1. AlCrO2Cl2 in Pmm2: rVV10 lowest optical phonon frequency at Γ (imaginary shown as negative) 104.2 cm-1
2. CrWCu8 in P2/m, monoclinic: r2SCAN+rVV10 formation enthalpy 0.21 eV atom⁻¹